Computed values

When TaNbP2 (Cm) is calculated with DFT-PBEsol (remark: doubtful), the isotropic shear modulus μ (Hill approximation) is 112.9 GPa, the Young's modulus (Voigt–Reuss–Hill average) is 287.3 GPa, the Poisson's ratio (Hill) is 0.273, the speed of sound (longitudinal, polycrystalline) is 6.340 km/s, the transverse sound velocity vt of the polycrystalline aggregate is 3.543 km/s and the elastic Debye temperature θD is 470.9 K. We ran WC on Ge2Ga2S5 (P-3m1) and found that its D(E) averaged from about 0.2 eV below to about 0.2 eV above EF is 0.102 states/eV per atom.